When MgZn3S4 in No. 215 is calculated with LDA (remark: doubtful: it includes the strain energy of another functional's geometry), the energy of mixing from ZnS and MgS in the F-43m structure is 12.72 meV/atom.
When MgZnS2 in No. 115 is calculated with optB88-vdW, the energy of mixing from ZnS and MgS in the F-43m structure is 10.71 meV/atom.